DFT results

crystal & symmetry & system & functional & remark & result & experiment \\
\hline
cubic As$_{2}$Ir$_{2}$O$_{7}$ & Fd$\bar{3}$m, cubic & - & LDA & - & DOS near E$_{F}$ (about ±0.4 eV) 0.308 states/eV per atom & - \\
HfTi3Se8 & C2/m & +1.5% biaxial strain in the (001) plane & GFN1-xTB (tight binding) & doubtful: it relaxed to a cell whose proportions differ from the given one's by over 8% & DOS near E$_{F}$ (about ±0.4 eV) 1.659 states/eV per atom; strain energy E$_{s}$ 3.086 meV/atom; average of the two in-plane principal stresses (tension taken as positive) 1.707 GPa & - \\
cubic CoO & F$\bar{4}$3m, cubic & all spins aligned parallel & WC & - & DOS near E$_{F}$ (about ±0.4 eV) 1.120 states/eV per atom; spin polarisation of the electronic states near the Fermi level 12.96 %; maximum site-projected spin moment 1.587 μB & CoO (rock salt, Fm-3m): ordered moment = 3.7 μB (for Co) \\
tetragonal Zn$_{3}$Rh$_{12}$Cr & P4/mmm, tetragonal & - & HSE06 & - & DOS near E$_{F}$ (about ±0.4 eV) 0.672 states/eV per atom; spin polarisation of the electronic states near the Fermi level 10.66 %; maximum site-projected spin moment 2.995 μB & - \\